Calculations on a Ru_i center in cubic Y2O3 with DD-RSH-CAM (remark: a lower state may be missing; less sure for a partly filled d or f shell; a charge may not be stable; the carriers may be the host's own; the host's gap may be too wide; this method missed its lab check) yield a trap level E_t − E_v (4+/5+) of 0.96 eV and a trap depth E_c − E_t (4+/5+) of 6.12 eV.
With hybrid DFT (HSE06), we obtain for Ge adsorbed on free-standing single-layer 2H-WS2 (remark: such values missed their lab check) a trap level E_t − E_v (1+/2+) of 0.00 eV, a trap depth E_c − E_t (1+/2+) of 2.37 eV, a (+2/+1) charge transition level relative to the vacuum level of -6.12 eV, a trap level E_t − E_v (0/1+) of 0.99 eV, a trap depth E_c − E_t (0/1+) of 1.37 eV and a (+1/0) charge transition level relative to the vacuum level of -5.12 eV.
With r²SCAN+rVV10+SOC, we obtain for Co on S's site in free-standing monolayer 2H-MoS2 (remark: such values missed their lab check) a trap level E_t − E_v (0/1+) of 0.43 eV, a trap depth E_c − E_t (0/1+) of 1.30 eV, a (+1/0) charge transition level relative to the vacuum level of -5.70 eV, a trap level E_t − E_v (1-/0) of 1.69 eV, a trap depth E_c − E_t (1-/0) of 0.04 eV and a (0/-1) charge transition level relative to the vacuum level of -4.44 eV.
Calculations on N on O's site in amorphous In-Ga oxide (In:Ga = 1:5) (at an O site originally bonded to Ga at 1.87 Å, Ga at 1.94 Å, In at 2.16 Å) with DFT (r2SCAN) (remark: a learned potential made the glass; not checked against measurements, and a related check on crystals missed; one site in one model; includes a lasting rearrangement of the glass) yield a trap level E_t − E_v (1-/1+) of 0.78 eV.
Calculations on O_S point defect in a free-standing Cairo-pentagonal PdS2 monolayer with dielectric-dependent range-separated hybrid r²SCAN (remark: such values missed their lab check) yield a trap level E_t − E_v (0/1+) of 0.18 eV, a trap depth E_c − E_t (0/1+) of 2.57 eV and a (+1/0) charge transition level relative to the vacuum level of -6.35 eV.
Calculations on a Cr_i center in gallium aluminum nitride GaAl7N8 [Cm] (alloy with an ordered atomic arrangement) with hybrid DFT (HSE06) (remark: a lower state may be missing; less sure for a partly filled d or f shell; the host's gap may be too narrow; this method missed its lab check) yield a trap level E_t − E_v (2+/3+) of 1.72 eV, a trap depth E_c − E_t (2+/3+) of 3.51 eV, a trap level E_t − E_v (1+/2+) of 2.84 eV, a trap depth E_c − E_t (1+/2+) of 2.39 eV, a trap level E_t − E_v (0/1+) of 4.16 eV and a trap depth E_c − E_t (0/1+) of 1.06 eV.
Calculations on a Ti_i center in trigonal Te with DD-RSH-CAM (remark: an unsure finite-size correction; a lower state may be missing; spin-orbit coupling matters here, and is left out; less sure for a partly filled d or f shell; this method missed its lab check) yield a trap level E_t − E_v (1+/2+) of 0.31 eV and a trap depth E_c − E_t (1+/2+) of 0.13 eV.
With hybrid DFT (HSE06), we obtain for a Ga_Be center in wurtzite BeO (remark: the host's gap may be too narrow; this method missed its lab check) a trap level E_t − E_v (1-/1+) of 7.00 eV, a trap depth E_c − E_t (1-/1+) of 2.56 eV, a trap level E_t − E_v (3-/1-) of 8.69 eV and a trap depth E_c − E_t (3-/1-) of 0.87 eV.
Calculations on a Rh_Si center in β-Si3N4 [P63/m] (lowest-energy structure taken separately for each charge) with DFT (r2SCAN) (remark: not checked against measurements) yield a trap level E_t − E_v (1-/0) of 1.72 eV, a pressure coefficient of ε(0/-1) − E_V of 17 meV/GPa and a shift per unit pressure of the (0/-1) trap depth measured from the conduction band edge, E_C − E_T of -3 meV/GPa.
Calculations on a-In-Ga-Zn-O (In:Ga:Zn = 1:1:2) containing an O_i defect (site that forms a peroxide in charge state 0, with one O bonded to Zn at 1.96 Å and In at 2.16 Å and the other to Zn at 2.00 and 2.25 Å) with DFT (r2SCAN) (remark: a learned potential made the glass; not checked against measurements, and a related check on crystals missed; one site in one model) yield a trap level E_t − E_v (2-/0) of 0.78 eV.
With dielectric-dependent range-separated hybrid r²SCAN, we obtain for Ni adatom on freestanding monolayer 1T-HfS2 (remark: depends on the cell's size; such values missed their lab check) a trap level E_t − E_v (1-/0) of 2.74 eV, a trap depth E_c − E_t (1-/0) of 0.32 eV and a (0/-1) charge transition level relative to the vacuum level of -4.76 eV.
Calculations on a Co_Si center in sinoite (Si2N2O) (lowest-energy structure taken separately for each charge) with DD-r²SCAN (remark: not checked against measurements) yield a trap level E_t − E_v (2-/1-) of 4.30 eV, a pressure coefficient of ε(-1/-2) − E_V of 30 meV/GPa and a shift per unit pressure of the (-1/-2) trap depth measured from the conduction band edge, E_C − E_T of 33 meV/GPa.
Calculations on an extra Al atom in hydrogenated amorphous carbon (a-C:H) with 36% H (mean over cells' lowest sites) with DD-PBE0 on r²SCAN geometries (remark: not checked against measurements; the glass is a bond-switching model; an electronic state is unsure; charge or spin leaves the guest in some cells) yield a trap level E_t − E_v (0/1+) of 1.33 eV.
With hybrid DFT (HSE06), we obtain for N on Si's site in diamond cubic Si [Fd-3m] (net spin 1 μB at charge 0 and 0 μB at charge -1) a trap level E_t − E_v (1-/0) of 0.93 eV and a trap depth E_c − E_t (1-/0) of 0.21 eV.
With hybrid DFT (HSE06), we obtain for an Al_i center in B1 N1 [F-43m] (remark: a lower state may be missing; the guest may have taken a host atom's site; the host's gap may be too narrow; this method missed its lab check) a trap level E_t − E_v (1+/3+) of 1.97 eV, a trap depth E_c − E_t (1+/3+) of 3.82 eV, a trap level E_t − E_v (0/1+) of 3.56 eV and a trap depth E_c − E_t (0/1+) of 2.23 eV.
With hybrid DFT (HSE06), we obtain for a-InGaZnO (In:Ga:Zn = 5:1:6) with one O atom replaced by N (O site, defect-free cell: d(O–Zn) = 1.97, 2.33 Å, d(O–In) = 2.05, 2.12 Å) (remark: a learned potential made the glass; not checked against measurements, and a related check on crystals missed; one site in one model) a trap level E_t − E_v (1-/1+) of 1.52 eV.
With DD-RSH-CAM, we obtain for a Br_O center in alpha-NbO2 [I41/a] (16f site, 3-fold Nb coordination, ⟨d⟩ = 2.04 Å) (remark: a lower state may be missing; this method missed its lab check) a trap level E_t − E_v (0/1+) of 1.04 eV and a trap depth E_c − E_t (0/1+) of 0.48 eV.
With r²SCAN with HSE06 band edges + a hydrogenic model with r²SCAN's band mass, we obtain for a Na_i center in zinc-blende AlAs [F-43m] (remark: a lower state may be missing) a trap level E_t − E_v (0/1+) of 2.05 eV and a trap depth E_c − E_t (0/1+) of 0.04 eV.
Calculations on H_i-Sn_Ge in Ge-I (total magnetization (μB): 0 for q = +1, 1 for q = 0, metastable minimum for q = 0) with HISS (remark: one charge is never the lowest (negative U); the pair isn't bound at some charges; this method missed its lab check) yield a trap level E_t − E_v (0/1+) of 0.92 eV and a trap depth E_c − E_t (0/1+) of 0.14 eV.
With r²SCAN with HSE06 band edges, we obtain for a W_Al center in indium aluminum nitride InAl7N8 [Cm] (alloy with ordered site occupancy, 4b crystallographic site with 4 adjacent nitrogen atoms, 1.90 Å away on average) (remark: spin-orbit coupling matters here, and is left out; less sure for a partly filled d or f shell; a charge may not be stable; the host's gap may be too narrow) a trap level E_t − E_v (1-/0) of 4.46 eV and a trap depth E_c − E_t (1-/0) of 0.07 eV.
With r²SCAN+rVV10+SOC, we obtain for Ge on Mo's site in free-standing monolayer 2H-MoSe2 (remark: such values missed their lab check) a trap level E_t − E_v (2-/1-) of 1.57 eV, a trap depth E_c − E_t (2-/1-) of -0.11 eV and a (-1/-2) charge transition level relative to the vacuum level of -3.91 eV.
Calculations on a lone Au adatom on free-standing phosphorene-like (puckered) monolayer SnSe with r²SCAN+rVV10 (remark: the same atoms are lower as another defect; an unsure charge correction; such values missed their lab check) yield a trap level E_t − E_v (2-/1-) of 1.85 eV, a trap depth E_c − E_t (2-/1-) of -0.47 eV and a (-1/-2) charge transition level relative to the vacuum level of -2.80 eV.
Calculations on Li on Si's site in α-quartz SiO2 [P3221] with DD-RSH-CAM (remark: the host's gap may be too wide) yield a trap level E_t − E_v (3-/2-) of 7.06 eV and a trap depth E_c − E_t (3-/2-) of 3.87 eV.
Calculations on a B_i center in baddeleyite-type HfO2 (total magnetization (μB): 0 for q = -1, 1 for q = -2) with DFT (r2SCAN) (remark: one charge is never the lowest (negative U); this method missed its lab check) yield a trap level E_t − E_v (2-/1-) of 4.30 eV and a trap depth E_c − E_t (2-/1-) of 0.29 eV.
With hybrid DFT (HSE06), we obtain for interstitial Mg in C [Fd-3m] (remark: the carriers may be the host's own; a lower state may be missing; the host's gap may be too narrow; this method missed its lab check) a trap level E_t − E_v (1+/2+) of 2.30 eV, a trap depth E_c − E_t (1+/2+) of 3.00 eV, a trap level E_t − E_v (0/1+) of 3.00 eV and a trap depth E_c − E_t (0/1+) of 2.30 eV.
Calculations on a Ti_Ca center in fluorite CaF2 with r²SCAN with HSE06 band edges (remark: less sure for a partly filled d or f shell; the host's gap may be too narrow; this method missed its lab check) yield a trap level E_t − E_v (1+/2+) of 3.77 eV, a trap depth E_c − E_t (1+/2+) of 5.67 eV, a trap level E_t − E_v (0/1+) of 5.86 eV and a trap depth E_c − E_t (0/1+) of 3.58 eV.
Calculations on Sn_Si in free-standing monolayer MoSi2N4 with r²SCAN+rVV10 (remark: such values missed their lab check) yield a trap level E_t − E_v (1-/0) of 0.72 eV, a trap depth E_c − E_t (1-/0) of 1.18 eV and a (0/-1) charge transition level relative to the vacuum level of -4.75 eV.
With r²SCAN with HSE06 band edges + a polaron self-interaction correction, we obtain for interstitial F in Dy2O3 [Ia-3] (remark: a lower state may be missing; the host's gap may be too narrow; 4f levels left out) a trap level E_t − E_v (1-/0) of 0.95 eV and a trap depth E_c − E_t (1-/0) of 4.50 eV.
With r²SCAN+rVV10, we obtain for zirconium atom replacing tungsten in a free-standing 2H-WTe2 monolayer (remark: such values missed their lab check) a trap level E_t − E_v (0/1+) of -0.17 eV, a trap depth E_c − E_t (0/1+) of 1.35 eV, a (+1/0) charge transition level relative to the vacuum level of -5.05 eV, a trap level E_t − E_v (1-/0) of 0.42 eV, a trap depth E_c − E_t (1-/0) of 0.76 eV and a (0/-1) charge transition level relative to the vacuum level of -4.46 eV.
Measurements on GaP (F-43m) find a defect level above the valence band of 1.452 eV (for O, deep donor, O0/O+ transition, P site). Measurements on GaP (zincblende, F-43m) find a defect level below the conduction band of 0.896 eV (for O, donor). With r²SCAN with HSE06 band edges, we obtain for an O_P center in cubic GaP (remark: this method missed its lab check) a trap level E_t − E_v (0/1+) of 1.29 eV, a trap depth E_c − E_t (0/1+) of 0.97 eV, a trap level E_t − E_v (1-/0) of 1.62 eV and a trap depth E_c − E_t (1-/0) of 0.64 eV.
Calculations on O2 at the Se site of a free-standing CdI2-type (1T) ZrSe2 monolayer with r²SCAN+rVV10 (remark: depends on the cell's size; the same atoms are lower as another defect; one charge is never the lowest in HSE06 (negative U); such values missed their lab check) yield a trap level E_t − E_v (1-/0) of 0.51 eV, a trap depth E_c − E_t (1-/0) of 0.33 eV and a (0/-1) charge transition level relative to the vacuum level of -5.47 eV.
Calculations on a-InGaZnO (In:Ga:Zn = 1:2:1) with one O atom replaced by N (at an O site originally bonded to Ga at 1.84 Å, Zn at 1.88 Å, Ga at 1.88 Å) with hybrid DFT (HSE06) (remark: a learned potential made the glass; not checked against measurements, and a related check on crystals missed; one site in one model; may include the glass's own relaxation) yield a trap level E_t − E_v (1-/1+) of 2.35 eV.